Q: What does DFT (r2SCAN) give for a regular Si-Si bond with added O near the interface of SiO2 on Si0.5Ge0.5(001) strained to Si (1.6 Å deep in Si0.5Ge0.5, measured from interface 1) (remark: one site in one model; shallow levels aren't counted)?
A: The thermodynamically stable charge state for all Fermi levels in the Si0.5Ge0.5 gap is 0.00 e.

Task: estimate the DFT (r2SCAN) result for Zn at the Σ9 (114)[1-10] symmetric tilt grain boundary in fcc Rh (0.82 solute atoms per nm²) (remark: this method missed its lab check).
Answer: lowest segregation energy E_seg,min with respect to the most stable solute site in bulk Rh (negative if bound) -0.28 eV

Task: estimate the PBEsol on r²SCAN geometries result for Ga_Si in WSi2 (No. 139) (remark: not checked against measurements; may not be converged with the cell's size).
Answer: heat of solution of gallium (references: bulk Ga and bulk Si) 0.54 eV

Q: What does r²SCAN-D4//ωB97X-D3(BJ) give for the gas-phase silylation reaction TaI5 + SiHCl3 → Ta(SiCl3)I4 + HI (remark: not checked against measurements)?
A: The ΔH‡ (298 K, singlet path, vs. separated reactants) is 113.3 kJ/mol.